hybrid DFT (HSE06) gives CsPd2Te3 (R-3m) a calculated direct band gap of 0.68 eV and a calculated band gap in the presence of spin-orbit coupling of 0.51 eV.
r2SCAN+D4 gives NbTeI (C2/m) a D_calc of 6.49 g/cm3, an energy above the convex hull of competing phases of 10 meV/atom and a DOS(E_F) of 0.33 per eV per atom.
DFT (r2SCAN) gives chalcopyrite CuGaS2 (I-42d) an elastic shear modulus of 39 GPa and a Young's modulus of elasticity of 103 GPa.
DFT (r2SCAN) predicts that the (111) surface plane of K2AlH5 (P4/mmm) has a γ_surf of 0.29 J/m2.